Compound	Symmetry	Theory	Bulk modulus [GPa]	measured
AlGe2Ru3Ti3	No. 189	r2SCAN	196	-
C1b AuMnSb	-	r2SCAN	87	-
Cu3Au-type Pt3Sc	-	r2SCAN	219	-
Ba2H2O9Sn3	No. 2	r²SCAN+rVV10	134	-
Mg3Pd	No. 225	PBE	62	-
B2O3	No. 63	r²SCAN+rVV10	60	B2O3 (amorphous): bulk modulus 12.1 GPa (293 K)
B2O7Si2	No. 162	r2SCAN	244	-
LiSiB	P63mc	r2SCAN	119	-
Al2CGd3N3	No. 160	r2SCAN	138	-
KO3Re	No. 221	PBE	205	-
YCrO3	Pnma	r²SCAN+U	207	bulk modulus 208.4 GPa
Be3MgPd4	No. 123	r2SCAN	157	-
GaPtZr	No. 62	r2SCAN	168	-
Cl3Cu2	No. 44	r²SCAN+rVV10	24	-
Al2CoLa	No. 63	r2SCAN	73	-
ScIrAs	P-62m	r2SCAN	175	-
La2EuMg3	P-3m1	r2SCAN	30	-
Ag5Au3Hg4P8	No. 25	r²SCAN+rVV10	73	-
AuTaZn	No. 194	r2SCAN	183	-
Al3CrO6	No. 155	r²SCAN+U	250	-
BiMgO6PdRb	No. 182	r²SCAN+rVV10	54	-
bromide of Millon's base (BrHg2N)	-	r²SCAN+rVV10	62	-
As2Os3P4	No. 10	r2SCAN	207	-
VF2	P42/mnm	PBE	96	-